compound	space group	system	method	remark	result
PdNiGe	P4/nmm	(100) surface, 3.6 Å film	PBE	doubtful	electronic density of states near the Fermi level (within about 0.2 eV) 0.378 states/eV per atom
eta2-CuAl	-	(100) slab, 10.9 Å thick film	PBE	doubtful	electronic density of states near the Fermi level (within about 0.2 eV) 0.374 states/eV per atom
NbMoS4	C2/m	sheet, 2 layers	PBE+D3(BJ)	-	electronic density of states near the Fermi level (within about 0.2 eV) 0.488 states/eV per atom
TiVTe4	P2/m	-	LDA (VWN)	-	electronic density of states near the Fermi level (within about 0.2 eV) 0.708 states/eV per atom; spin polarisation of the electronic states near the Fermi level 26.24 %; largest on-site spin moment 0.863 Bohr magnetons
WC-type molybdenum monocarbide	-	(11$\bar{2}$0) slab, 7.2 Å thick film	r2SCAN	-	electronic density of states near the Fermi level (within about 0.2 eV) 0.414 states/eV per atom
RuCuAl4	I422	(100) surface, 6.0 Å film	vdW-DF-cx	-	electronic density of states near the Fermi level (within about 0.2 eV) 0.667 states/eV per atom
Zr$_3$Hf	P$\bar{6}$m2	(11$\bar{2}$0) slab, 4.8 Å thick film	RPBE	-	electronic density of states near the Fermi level (within about 0.2 eV) 1.567 states/eV per atom
B2 rhodium aluminide	Pm$\bar{3}$m	(110) slab, 10.6 Å thick film	PBEsol	-	electronic density of states near the Fermi level (within about 0.2 eV) 0.361 states/eV per atom
3R-CaSi2	R-3m	(10-11) surface, 12.9 Å film	r2SCAN	-	electronic density of states near the Fermi level (within about 0.2 eV) 0.392 states/eV per atom
NbTa$_5$N$_6$	P$\bar{6}$2m	(10$\bar{1}$0) slab, 13.5 Å thick film	PBEsol	-	electronic density of states near the Fermi level (within about 0.2 eV) 0.382 states/eV per atom
NbWS4	C2/m	sheet, 1 layer	PBE+D3(BJ)	-	electronic density of states near the Fermi level (within about 0.2 eV) 0.458 states/eV per atom
W	Im-3m	(311) surface, 4.8 Å film	PBE	-	electronic density of states near the Fermi level (within about 0.2 eV) 0.947 states/eV per atom
In (indium)	Im$\bar{3}$m	-	PBEsol	-	electronic density of states near the Fermi level (within about 0.2 eV) 0.471 states/eV per atom; average Fermi velocity 14.88 10⁵ m/s
ReTi	Cmmm	(010) slab, 4.6 Å thick film	PBE	-	electronic density of states near the Fermi level (within about 0.2 eV) 1.727 states/eV per atom
orthorhombic dimolybdenum carbide	-	(010) slab, 6.1 Å thick film	PBE	-	electronic density of states near the Fermi level (within about 0.2 eV) 0.790 states/eV per atom
Bi (bismuth)	-	(11$\bar{2}$0)-cut slab, ~12 Å thick, outermost Bi replaced by In	PBE	-	electronic density of states near the Fermi level (within about 0.2 eV) 0.584 states/eV per atom